Computed values

We ran PBEsol on the (010) face of orthorhombic NiPtSi2 in Pmc2_1 (5.9 Å thick film) (remark: doubtful: it includes the strain energy of another functional's geometry) and found that its surface energy is 2.42 J/m2.

We ran MACE-MPA-0 (machine-learned potential) on the (010) face of orthorhombic ordered Sn0.5Ge0.5O2 in Cmmm (13.1 Å thick film) and found that its surface energy is 1.02 J/m2.

When the (11-20) face of rhombohedral Ti2CO in R-3m (9.0 Å thick film) is calculated with PBEsol, the surface energy is 2.83 J/m2.

When the (100) face of monoclinic ordered Mg0.6Zn0.4O in C2/m (17.5 Å thick film) is calculated with PBE, the surface energy is 2.37 J/m2.

We ran r2SCAN on the (101) face of tetragonal Ru2LaP2 in I4/mmm (3.8 Å thick film) (remark: doubtful: it includes the strain energy of another functional's geometry) and found that its surface energy is 1.63 J/m2.

When the (110) face of CsCl-type AlNi (8.0 Å thick film) is calculated with SevenNet-l3i5 (machine-learned potential), the surface energy is 1.48 J/m2.

In experiments on ZrO2 (monoclinic, P21/c), the mean surface energy is 1.9 J/m² (surface enthalpy, derived from experimental data). When the (001) surface of rutile-type ZrO2 in P42/mnm (8.1 Å film) is calculated with PBEsol, the surface energy is 1.95 J/m2.

When the (110) face of L10 PdFe (7.7 Å thick film) is calculated with PBE, the surface energy is 1.78 J/m2.

When the (11-20) surface of hexagonal WO3 in P6/mmm (8.7 Å film) is calculated with r2SCAN, the surface energy is 1.35 J/m2.

We ran PBEsol on the (110) face of tetragonal ordered PbS0.5Se0.5 in P4/mmm (9.0 Å thick film) and found that its surface energy is 0.29 J/m2.

We ran PBEsol on the (11-20) face of rhombohedral GaScO3 in R3c (7.7 Å thick film) and found that its surface energy is 1.37 J/m2.

When the (100) face of orthorhombic InScYN3 in Imm2 (5.0 Å thick film) is calculated with PET-OMat-S (machine-learned potential), the surface energy is 2.15 J/m2.

When the (111) face of L12 Pt3V (8.9 Å thick film) is calculated with CHGNet 0.3.0 (machine-learned potential), the surface energy is 0.85 J/m2.

When the (100) face of tetragonal Ni2HfSi2 in I4/mmm (5.6 Å thick film) is calculated with SevenNet-l3i5 (machine-learned potential), the surface energy is 1.76 J/m2.

We ran PET-OMat-S (machine-learned potential) on the (110) face of chalcopyrite GaAgS2 in I-42d (10.0 Å thick film) and found that its surface energy is 0.33 J/m2.

In experiments on Bi (phase not stated), the mean surface energy is 0.501 J/m² (509 to 518 K). When the (0001) face of Bi-I (3.9 Å thick film) is calculated with PBEsol+SOC (remark: doubtful: it includes the strain energy of another functional's geometry), the surface energy is 0.23 J/m2.

We ran r²SCAN+D3(BJ) on the (100) face of tetragonal In4K in I4/mmm (7.4 Å thick film) (remark: doubtful: it includes the strain energy of another functional's geometry) and found that its surface energy is 0.61 J/m2.

When the (010) surface of Cd3Zn2Se4Te in Cm (4.3 Å film) is calculated with SCAN (remark: doubtful: it includes the strain energy of another functional's geometry), the surface energy is 0.29 J/m2.

When the (100) face of tetragonal VTiO4 in I-4m2 (7.5 Å thick film) is calculated with r2SCAN (remark: doubtful: it includes the strain energy of another functional's geometry), the surface energy is 0.55 J/m2.

When the (001) surface of TiAl2 in Cmcm (9.4 Å film) is calculated with PBEsol, the surface energy is 1.86 J/m2.

When the (010) face of monoclinic In2Cu in C2/m (5.3 Å thick film) is calculated with PBE, the surface energy is 0.46 J/m2.

Experiment gives Au (fcc, Fm-3m) a mean surface energy of 1.4 J/m² (solid surface tension). When the (111) surface of Au in Fm-3m (18.8 Å film) is calculated with EAM (force field), the surface energy is 0.79 J/m2.

We ran PBEsol on the (11-20) face of trigonal ordered Mg0.5Cd0.5Se in P3m1 (4.3 Å thick film) (remark: doubtful: it includes the strain energy of another functional's geometry) and found that its surface energy is 0.34 J/m2.

We ran PBE+D3(BJ) on the (110) face of H4NBr phase IV (5.6 Å thick film) (remark: doubtful: it includes the strain energy of another functional's geometry) and found that its surface energy is 0.25 J/m2.